Task: estimate the r2SCAN result for H interstitial (H_i) near the interface, o-HfO2(100) on a-SiO2 (within amorphous SiO2, 0.9 Å off interface 1, attached to 1 O in charge state q = +1, to 1 Si in charge state q = -1) (remark: one site in one model; shallow levels aren't counted).
Answer: stable charge q for EF at the VBM of orthorhombic HfO2 1 e and favored charge state at EF = EC of orthorhombic HfO2 -1 e